Calculated properties

crystal	case	theory	remark	dissociation energy at 0 K [eV]
the gas-phase dissociation PHCl2 → PCl2 + H	-	r²SCAN-D4//ωB97X-D3(BJ)	not checked against measurements	2.89
dissociation of GaF₂Cl into GaFCl and F in the gas phase	-	CCSD(T)//ωB97X-D3(BJ)	not checked against measurements	5.27
gas-phase dissociation ZrCl4(py) → ZrCl3(py) + Cl	py: pyridine	r²SCAN-D4//ωB97X-D3(BJ)	not checked against measurements	4.59
gas-phase dissociation n-C4H10 → nPr + CH3	parent molecule: butane	PBE0-D3(BJ)//ωB97X-D3(BJ)	not checked against measurements	3.66
dissociation of AsH(SiH₃) into As(SiH₃) and H in the gas phase	-	r²SCAN-D4//ωB97X-D3(BJ)	not checked against measurements	2.92
the gas-phase dissociation Ga(O)Me → GaMe + O	-	ωB97M-V//ωB97X-D3(BJ)	not checked against measurements	4.23
gas-phase dissociation Ta(tBu)F4 → TaF4 + tBu	-	B2GP-PLYP-D3(BJ)//ωB97X-D3(BJ)	not checked against measurements	2.75
gas-phase dissociation ZnMe2(PMe3) → ZnMe2 + PMe3	-	PBE0-D3(BJ)//ωB97X-D3(BJ)	not checked against measurements	0.34
the gas-phase dissociation SiHClBrI → SiHClI + Br	-	CCSD(T)//ωB97X-D3(BJ)	not checked against measurements	3.83
the gas-phase dissociation AlH3(thf) → AlH2(thf) + H	thf: tetrahydrofuran	B2GP-PLYP-D3(BJ)//ωB97X-D3(BJ)	not checked against measurements	3.64
gas-phase dissociation TMDSO → CH3SiH(O)CH3 + SiHMe2	parent molecule: 1,1,3,3-tetramethyldisiloxane	PBE0-D3(BJ)//ωB97X-D3(BJ)	not checked against measurements	5.48
gas-phase dissociation Si(NMe2)2(OiPr) → Si(NMe2)(OiPr) + NMe2	-	B2GP-PLYP-D3(BJ)//ωB97X-D3(BJ)	not checked against measurements	1.90
Cu–H bond in gas-phase CuH	-	B2GP-PLYP-D3(BJ)//ωB97X-D3(BJ)	not checked against measurements	2.59
dissociation of IrFCl₂ into IrCl₂ and F in the gas phase	-	CCSD(T)//ωB97X-D3(BJ)	not checked against measurements	3.15
gas-phase dissociation n-C4F9 → n-C3F7 + CF2	parent molecule: nonafluorobutyl radical	PBE0-D3(BJ)//ωB97X-D3(BJ)	not checked against measurements	2.34
gas-phase dissociation HfCp2H → HfCp2 + H	-	r²SCAN-D4//ωB97X-D3(BJ)	not checked against measurements; a ground state's spin is unsure	3.27